DFT results

Formula & Case & Functional & Remark & Result \\
\hline
CH$_2$CCC_ads → CH$_2$C_ads + C2_ads on the Ni/Si-terminated (111) face of NiSi (areal density of preadsorbed Si = 13.0 nm⁻²) & A = 1.16 nm² & r²SCAN+rVV10//rev-vdW-DF2 & the same calculation in rev-vdW-DF2 missed its lab check on clean surfaces' barriers; the surface itself rearranges & transition-state energy relative to the adsorbed reactant 1.50 eV; E$_{TS}$ − E(separately adsorbed products) 1.25 eV \\
reaction Rh(PF3)* → Rh* + PF3* on Si-terminated MnP-type RhSi(011) (axes b < a < c) & - & optB88-vdW//rev-vdW-DF2 & the same calculation in rev-vdW-DF2 missed its lab check & transition-state energy relative to the adsorbed reactant 1.47 eV \\